CdGa4Sb4Te (R3m) by r²SCAN -> mass per unit volume 5.57 g/cc, formation energy with respect to competing phases 22 meV per atom, crystal binding energy relative to isolated atoms 2.77 eV/atom
zinc selenide by r2SCAN+rVV10, averaged at 300 K -> average hole effective mass 0.64 m0; vs experiment: hole mass = 0.6 m_e (zincblende, 300 K)
LiPdZn4 (Cmcm) by r2SCAN+rVV10 -> elongation of the Wulff polyhedron 1, flatness of the equilibrium crystal shape 1.008, Wulff area ratio A_{hkl}/A_total for the dominant form 41 %, weighted surface energy γ̄ (Wulff shape) 1.30 J m-2, formation energy at a particle size of 5 nm -0.178 eV/atom, sphericity (Wulff construction) 0.96
barium copper vanadium sulfide (Ba2Cu3VS6) (C2/c) by r²SCAN -> volume per atom 22 Å3/atom
Ba-Cu-Al compound BaCu2Al3 (Cmcm) by r2SCAN+rVV10 -> volume per atom 19 Å3/atom
Zn2SiSe4 (I-4) by G0W0 from r2SCAN (with r2SCAN's spin-orbit coupling added) -> minimum vertical band gap from one-shot GW with spin-orbit coupling 3.15 eV, calculated energy of the minimum direct gap above E_g in G₀W₀ with SO coupling 0.00 eV
CdAlON (Pca21) by r²SCAN -> volume per atom 13 Å3/atom
zirconium titanium carbide (Zr2Ti2C3) (C2/m), (001)-oriented surface by r²SCAN -> vacuum work function 3.4 eV
K-Pt-In compound KPt2In3 (C2/m) by r²SCAN -> calculated E_g 0.0 eV
Au-Ga compound Au5Ga2 (C2/c) by r²SCAN -> formation energy per atom -0.1 eV/atom
cesium manganese chloride (Cs3Mn2Cl8) (R-3m) by r2SCAN+U+rVV10 (remark: the magnetic order is undecided) -> max. atomic moment 4.08 μ_B, saturation magnetization 0.25 T, Fermi-level spin polarization magnitude 100 %, energetic preference for ferromagnetism over the lowest-lying alternative ordering 0.0 meV per magnetic atom
C11b tungsten disilicide by GGA-PBEsol -> K_0 234 GPa; vs experiment: bulk modulus = 222 GPa